We ran r2SCAN on cubic Pd20Au3Ge6 (space group Fm-3m) and found that its volume is 16 Å³ per atom.
When trigonal BaCa2Br6 (space group P-31m) is calculated with r2SCAN, the shear modulus is 8 GPa and the Young's modulus is 21 GPa.